Simulation summary

Calculations on cubic intermetallic Mo3Al in No. 223 with DFT (r2SCAN) yield a mean net atomic charge of Mo from Bader (QTAIM) analysis of -0.39 e and a mean net atomic charge of Al from Bader (QTAIM) analysis of 1.17 e.